Simulation summary

With r²SCAN molecular dynamics, we obtain for the recoil ejection of HfF3 from the surface of rearranged form of bare monoclinic HfO2(001), then modified (O replaced by 2 F: 2.8 per nm²) (kick along the outward normal to the group HfF3 as a whole with ligands that it shared with its neighbours, which has 4 Hf-O and 3 F-Hf bonds to the surface and whose Hf lies 1.60 Å below the highest atom, 1.06 nm² cell at 0 K, one trajectory after a recoil of 30.52 eV) a gain in potential energy (at 92.49 fs) of 14.27 eV, a gain in potential energy (at 109.76 fs) of 15.58 eV, a gain in potential energy (at 129.3 fs) of 16.68 eV, a gain in potential energy (at 148.64 fs) of 18.09 eV, a gain in potential energy (at 173.13 fs) of 19.05 eV and a gain in potential energy (at 197.13 fs) of 19.44 eV. With r²SCAN molecular dynamics, we obtain for one impact of a neutral 5 eV Cl atom on unpassivated a-InGaZnO4 (along the surface normal, aiming point 0.1 Å from the uppermost In atom, trajectory missing O at the top by 1.69 Å and In 1.2 Å below the top by 0.10 Å, 0 K slab, depth d > 0 below the host's highest atom, d < 0 above it) (remark: one trajectory, not a mean; a learned potential made the glass) a gain in potential energy (at 91.3 fs) of 2.65 eV, a gain in potential energy (at 130.3 fs) of 3.34 eV, a gain in potential energy (at 171.7 fs) of 2.33 eV and a gain in potential energy (at 212.1 fs) of 3.30 eV. Calculations on one impact of a neutral 50 eV Ar atom on bare Si(100)-p(2×2) surface with asymmetric dimers (impact at θ_i = 30°, aimed 0.69 Å off the topmost Si and 1.27 Å off Si lying 1.4 Å below the top, slab held at 0 K, depths counted downward from the highest host atom, negative above it) with r²SCAN molecular dynamics (remark: one trajectory, not a mean) yield a gain in potential energy (at 0.8 fs) of 0.00 eV, a gain in potential energy (at 5 fs) of 0.16 eV, a gain in potential energy (at 9.2 fs) of 1.08 eV, a gain in potential energy (at 13.5 fs) of 4.03 eV, a gain in potential energy (at 18.1 fs) of 15.09 eV and a gain in potential energy (at 19.1 fs) of 17.09 eV. With r²SCAN molecular dynamics, we obtain for the recoil ejection of Cl from the surface of hydroxylated α-Al2O3(0001), with 15.3 bridging OH per nm², then modified (added HCl: 0.7 per nm²) (kick along the outward normal to the Cl atom, which has no covalent bonds to the surface and is outermost, 1.37 nm² cell at 0 K, one trajectory after a recoil of 6.084 eV) a gain in potential energy (at 10.3 fs) of 0.56 eV, a gain in potential energy (at 19.3 fs) of 1.18 eV, a gain in potential energy (at 28.3 fs) of 1.71 eV, a gain in potential energy (at 38.8 fs) of 2.21 eV and a gain in potential energy (at 50.8 fs) of 2.62 eV.